DFT results

rhombohedral ScZr(0001) (R-3m) by r2SCAN+D4 → γ_surf 1.27 J/m2
rhombohedral SrHfS3(01-12) (R-3) by DFT-r2SCAN → γ_surf 0.45 J/m2
monoclinic NiV2O6(310) (C2/c) by r2SCAN+U → γ_surf 0.55 J/m2
triclinic Ga3OCl4(110) (P-1) by r2SCAN+rVV10 → γ_surf 0.14 J/m2